DFT results

trigonal AgCoCu2Al6 intermetallic (space group P3m1) by PET-OMat-S (machine-learned potential) (remark: without LO-TO splitting) -> ω_max(Γ) 356 cm⁻¹
trigonal lead zinc oxide (PbZn7O8) (space group P3m1), +1.5% (0001) biaxial strain by r2SCAN -> cell parameter a 6.719 Å, unit-cell edge length c 5.309 Å, crystal density 6.344 g/cm³, nearest-neighbor distance averaged over all atoms 2.004 Å, minimum distance from O to its nearest neighbors 1.964 Å, largest O–ligand distance in the first coordination shell 2.029 Å